compound & space group & theory & enthalpy of mixing ΔH$_{mix}$ from the F$\bar{4}$3m end members BAs and AlAs [meV/atom] \\
\hline
Al1 As4 B3 & P$\bar{4}$3m, cubic & MACE-MPA-0 (machine-learned potential) & 217.8 \\